DFT results

Crystal & Space group & Case & Functional & Remark & Result \\
\hline
RhPdCuIn & F-43m & neutral vacancy on the palladium sublattice (V_Pd), 32-atom cell, μ_i = μ_i(pure element) & PBEsol & - & formation enthalpy 1.4 eV \\
wurtz-stannite Cu2CdSiS4 & - & yttrium atom occupying a cadmium lattice site (Y_Cd), on 1 of 4 sublattice sites & r2SCAN & - & cell spin magnetic moment 0.926 μ_B; largest atomic spin magnetic moment 0.257 μ_B \\
InAl2As2Sb & I-4m2 & - & HSE06 & - & ΔH_f -0.4 eV/atom \\
CoWP2(11-20) surface & P63/mmc & t_film = 8.2 Å & r2SCAN & - & density of states N(E) averaged over approximately E_F ± 0.2 eV 0.634 states/eV per atom \\
LaPdCd(10-10) surface & P-62m & t_film = 19.8 Å & MGGAC & - & electron work function 3.0 eV \\
Sr2CaAg2 & P4/mbm & - & PBEsol & - & density of states N(E) averaged over approximately E_F ± 0.4 eV 0.653 states/eV per atom \\
Mn2TiS4 & C2/m & - & SevenNet-l3i5 (machine-learned potential) & - & V/N 16 Å³/atom \\
La3MnGaS7 & P63 & neutral La vacancy, 24-atom cell & r2SCAN & not the ground state & mean outward displacement of first-shell atoms from the defect site 0.045 Å; largest atomic shift in the host crystal 0.307 Å \\